According to r2SCAN+rVV10, Fm-3m SnTe(100) on P212121 BaSiO3(001) has a work of separation per unit area of 0.54 J/m², a shortest interatomic distance across the interface of 2.26 Å and an interfacial dipole of 1.88 eV.
According to r2SCAN+rVV10, a LaOBr(001)/KNO$_{3}$(11-20) junction has a work of separation per unit area of 0.23 J/m², a shortest interatomic distance across the interface of 2.78 Å and an interfacial dipole of 1.07 eV.
At the r2SCAN+rVV10 level, a perovskite CaSnO$_{3}$(001)/BaSnO$_{3}$(110) junction shows a work of separation per unit interface area of 3.12 J/m², a shortest interatomic distance across the interface of 2.04 Å and an interfacial dipole of -0.02 eV.
According to r2SCAN+rVV10, a NdSe(100)/HgCdTe$_{2}$(001) [zincblende (100)] junction (remark: this method failed a lab check: work of separation) has a work of separation per unit area of 1.04 J/m².
According to r2SCAN+rVV10, Fm-3m Co2MnAl(100) on Pa-3 CuS2(100) has a work of separation per unit area of 2.99 J/m², a shortest interatomic distance across the interface of 2.09 Å and a work function of Co$_{2}$MnAl minus that of CuS$_{2}$ of -0.90 eV.
At the r2SCAN+rVV10 level, a fcc Co(111)/Mg$_{2}$Ge(111) junction (remark: this method failed a lab check: work of separation) shows a work of separation per unit area of 1.91 J/m².
According to r2SCAN+rVV10, Pnma SnSe(100) on R-3m BaNiF6(11-20) has a work of separation per unit area of 0.85 J/m², a shortest interatomic distance across the interface of 1.96 Å and an interfacial dipole of -2.32 eV.
According to r2SCAN+rVV10, a ZrSi(001)/AgAuF$_{4}$(112) junction (remark: this method failed a lab check: work of separation) has a work of separation per unit area of 4.22 J/m².
At the r2SCAN+rVV10 level, a BaSrTi$_{2}$O$_{6}$(100) [perovskite (110)]/trigonal Si$_{3}$N$_{4}$(10-10) junction shows a work of separation per unit area of 2.81 J/m², a shortest interatomic distance across the interface of 1.62 Å and an interfacial dipole of -3.13 eV.
According to r2SCAN+rVV10, a CaIr$_{2}$P$_{2}$(0001)/RbHoO$_{2}$(0001) junction has a work of separation per unit area of 0.41 J/m², a shortest interatomic distance across the interface of 3.53 Å and an interfacial dipole of 2.83 eV.
According to r2SCAN+rVV10, R-3m YOF(0001) on Fm-3m NaH(100) has a work of separation per unit area of 0.46 J/m², a shortest interatomic distance across the interface of 2.25 Å and an interfacial dipole of 0.59 eV.
According to r2SCAN+rVV10, a SnF$_{4}$(001)/rhombohedral InSe(0001) junction has a work of separation per unit area of 0.16 J/m², a shortest interatomic distance across the interface of 2.96 Å and an interfacial dipole of 1.30 eV.
At the r2SCAN+rVV10 level, a ZrN(100)/AgLaOS(001) junction (remark: this method failed a lab check: work of separation) shows a work of separation per unit area of 1.30 J/m².
According to r2SCAN+rVV10, Sb(0001) on LaB6(111) (calcium hexaboride structure) has an interface separation energy of 0.54 J/m², a W$_{adh}$ (upper limit 2 × metal surface energy) of 0.54 J/m², a wetting angle θ of 37 deg and an interfacial distance of 2.47 Å.
At the r2SCAN+rVV10 level, a tetragonal GeO$_{2}$(110)/AlInN$_{2}$(010) [wurtzite (10-10)] junction shows a work of separation per unit area of 0.68 J/m², a shortest interatomic distance across the interface of 2.20 Å and an interfacial dipole of 0.30 eV.
According to r2SCAN+rVV10, a BaPd(010)/WP$_{2}$(021) junction has a work of separation per unit area of 1.73 J/m², a shortest interatomic distance across the interface of 2.37 Å and a work function of BaPd minus that of WP$_{2}$ of -3.13 eV.
At the r2SCAN+rVV10 level, W(110) on BaWO4(101) (scheelite structure) (remark: this method failed a lab check: a work of adhesion's change between two substrates) shows an interface separation energy of 0.71 J/m², a W$_{adh}$ (upper limit 2 × metal surface energy) of 0.71 J/m² and a wetting angle θ of 145 deg.
According to r2SCAN+rVV10, a Mg$_{4}$Nb$_{2}$O$_{9}$(0001)/LiNbO$_{2}$(0001) junction has a work of separation per unit area of 2.56 J/m², a shortest interatomic distance across the interface of 1.97 Å and an interfacial dipole of 1.07 eV.
According to r2SCAN+rVV10, P6422 TaSi2(10-10) on P21/m ZrSe3(001) (remark: this method failed a lab check: work of separation) has a work of separation per unit area of 1.68 J/m².
According to r2SCAN+rVV10, F-43m InP(110) on I-42d ZnSiAs2(101) has a work of separation per unit area of 0.94 J/m², a shortest interatomic distance across the interface of 2.24 Å and an interfacial dipole of 0.05 eV.
At the r2SCAN+rVV10 level, Fm-3m ThSe(100) on P6222 TaGe2(0001) shows a work of separation per unit area of 2.17 J/m², a shortest interatomic distance across the interface of 2.76 Å and a work function of ThSe minus that of TaGe$_{2}$ of -1.87 eV.
At the r2SCAN+rVV10 level, P4/nmm Ta2Se(001) on P-6m2 NbN(10-10) shows a work of separation per unit area of 0.68 J/m², a shortest interatomic distance across the interface of 2.95 Å and a work function of Ta$_{2}$Se minus that of NbN of -1.84 eV.
According to r2SCAN+rVV10, an As$_{2}$Te$_{3}$(001)/SrZn$_{2}$P$_{2}$(0001) junction has a work of separation per unit area of 0.51 J/m², a shortest interatomic distance across the interface of 2.59 Å and an interfacial dipole of -0.48 eV.
According to r2SCAN+rVV10, a VNi$_{3}$(001)/cubic BN(110) junction (remark: this method failed a lab check: work of separation) has a work of separation per unit area of 3.15 J/m².